Calculated properties

r²SCAN gives an O atom (bonded to 3 In; to 4 In without the defect; 3.74 Å from the defect) at interstitial H (charge +1; as a hydroxyl; nearest metals Ga at 2.4 Å, Zn at 2.5 Å, Ga at 2.7 Å, Zn at 2.8 Å and In at 2.9 Å) in amorphous oxide with a metal composition of In:Ga:Zn = 1:1:2 (remark: not checked against measurements; a learned potential made the glass; without the cell's charged background, about 0.2 eV higher per unit of positive charge; with the core hole its sign may differ) an initial-state oxygen 1s core-electron binding energy minus its mean value in the film without defects of -0.44 eV and a change in the atom's initial-state O 1s binding energy on introducing the defect of 0.28 eV.
PBEsol on HSE06 geometries gives Cr_Ga in gallium phosphide (GaP) (charge 0, spin 3/2, about C3v symmetry, nucleus: Cr with 4 P at 2.36 to 2.38 Å, part of the defect and with the most spin) (remark: not checked against measurements) a ⁵³Cr quadrupole coupling constant of 26.8 MHz.
r²SCAN gives an O atom (bonded to 2 Ga and 1 Zn at 1.84 to 1.94 Å) in non-crystalline Ga-Zn oxide of metal composition Ga:Zn = 2:1 (defect-free, quenched sample 3) (remark: such values missed their lab check; a learned potential made the glass) a ¹⁷O quadrupole coupling C_Q (eQV_zz/h) of 6.14 MHz and an electric field gradient asymmetry parameter of 0.11.
harmonic transition-state theory on RPBE//rev-vdW-DF2 predicts that the reaction SiHCl3* → SiHCl2* + Cl* on Si-terminated CoSi2(111) precovered with 2.7 Me-amd per nm² (1.49 nm² cell, Me-amd: N,N'-dimethylacetamidinate) (remark: the layer has a lower arrangement that the search missed; the barrier may be too low, as DFT didn't follow the whole path) has a log10(s_r) at 300 °C, with s_r the reactive sticking coefficient without blocking by the layer of -16.9.
r²SCAN+rVV10 predicts that a 5-atom Al nanocluster on the (101) face of α-cristobalite SiO2 carrying 2.4 Me3SiO groups/nm² and 2.4 OH groups/nm² (lowest form found, unreacted with the surface) (remark: this method missed its lab check; may include a change of the surface itself; an atom lies within the surface; rests on an intact structure that is metastable against reacting with the surface) has an E_form per atom (vs. bulk metal) of 1.72 eV, an E_b/n relative to isolated gas-phase atoms (positive = bound) of 2.02 eV and an energy required to break up into separate 3- and 2-atom clusters on the surface of 2.95 eV.
r²SCAN on r²SCAN+rVV10 geometries gives a surface O atom (bonded to 3 Zn; 2.7 Å below the adsorbate-free surface's top heavy atom) beside reacted GaMe3 (split into C2H6Ga (on F and O) and CH3 (on Zn)) on fluorinated hexagonal (wurtzite) ZnO(10-10) with a surface F density of 11.9 nm⁻² (coverage 0.75 per nm²) (remark: the surface is metastable, as it has a lower form; other products may be lower) an atoms-in-molecules (AIM) charge on O in the ground state of -1.24 e and an O Bader charge (core-hole state, incl. hole charge) of -0.77 e.
r²SCAN-D4/SMD//B3LYP-D4 gives the aqueous oxidation of the Si-Sb bond of SiH2(OH)-SbH2 (a cluster model of antimony-doped silicon) by ClO⁻ (3 further explicit waters, etchant at 1 mol/L, an alternative to the lowest path found, multistep oxidation) (remark: this method missed its lab check; only the oxidant's O transfer was searched, and its Cl transfer may be much faster) a largest free energy barrier at 25 °C measured from the reactants or any preceding minimum of 34.7 kJ mol⁻¹.
CCSD(T)//ωB97X-D3(BJ) gives the exchange reaction GaF3(g) + SnCl4(g) → GaClF2(g) + SnCl3F(g) (remark: not checked against measurements) an enthalpy change from reactants to products at 298 K of -2.4 kJ mol⁻¹.
rev-vdW-DF2 gives BH2 on Ru(0001) with 6.9 preadsorbed Cl atoms per nm² (1.02 nm² cell) a q_Bader(ads) of -0.08 e, an adsorption-induced work function shift Δφ of -0.09 eV and a harmonic ν_max of the adsorbate of 2541 1/cm.
HSE06-D3//r²SCAN+rVV10 gives SiHMe3 adsorbed on GaN(0001), with NH2 on three in four of the top Ga atoms and NH3 on the rest (coverage 0.95 per nm², intact) (remark: not checked against measurements; the slab has an unscreened polarization field) an adsorption energy, negative when adsorption is favourable of -0.41 eV.
PBEsol (partly with r²SCAN force constants) + T-matrix and Boltzmann transport predicts that Al_i in 4H-silicon carbide (space group #186) (4H polytype, charge +1, no free-carrier scattering, 1e20 defects/cm³, averaged over directions) (remark: the same calculation in r2SCAN missed its lab check on dopants that give free carriers; the defect's scattering is probably a little low; from a small supercell, whose images affect the defect strongly) has a lattice thermal conductivity suppression (1 − κ_L/κ_L,0) at 300 K of 59 % and an additional thermal resistivity at 300 K of 3.3 m K/kW.
r²SCAN ΔSCF on r²SCAN+rVV10 geometries gives a Cl atom (bonded to Hf of the surface; accepting an H bond from O; Cl-surface Hf 2.56 Å) of reacted Si2Cl6 (split into Cl4Si2 (on O) and 2 × Cl (on Hf)) on HfO2(-111) (monoclinic, hydroxylated, 2.3 terminal OH + 2.3 bridging OH + 2.3 H2O per nm²) (coverage 0.76 per nm²) (remark: its lab check passed, but had no case like this; other products may be lower) a Cl 2p3/2 core ionization energy (relative to the vacuum level of the surface with no adsorbate, calibrated using one experimental peak) of 202.64 eV.
RPBE//rev-vdW-DF2 gives atomic O adsorbed on Al-terminated D023-ZrAl3(110) (remark: the same calculation in rev-vdW-DF2 missed its lab check) an energy of formation from H2O(g) and H2(g) of -1.41 eV.
transition-state theory on PBEsol with r²SCAN+rVV10's prefactor gives one adsorbed Ru atom on a (111)-oriented Pt substrate compressed by 3% along both in-plane directions (remark: not checked against measurements) a rate constant k_hop(25 °C) per path, easiest direction of 3.3e+09 s⁻¹, a rate constant k_hop(100 °C) per path, easiest direction of 1.2e+10 s⁻¹ and a rate constant k_hop(250 °C) per path, easiest direction of 5.7e+10 s⁻¹.
HSE06-D3(BJ)//r²SCAN+rVV10 gives the reaction N-H* + VOCl3 → N-VOCl2* + HCl (first ligand exchange) on β-Si3N4(0001) with 6.0 NH2 and 6.0 NH per nm² (1.50 nm² cell) (remark: not checked against measurements) a precursor-state adsorption energy before reaction (negative = bound) of -1.17 eV, a reaction energy ΔE, separated reactants → separated products of -0.58 eV, a ΔE_rxn from the separated reactants to the adsorbed products, prior to desorption of -1.09 eV and an energy of desorption of the gaseous product of 0.51 eV.
r²SCAN+rVV10 gives the reaction SbH* → Sb* + H* (decomposition of an adsorbed fragment; the group's H moves to a surface Ge atom that is two bonds from its site) bridging the two atoms of one dimer (Ge and Ge) on otherwise uncovered germanium (001) surface with 2×1 periodicity (2.56 nm² cell) (remark: not checked against measurements) an E_rxn of 0.06 eV.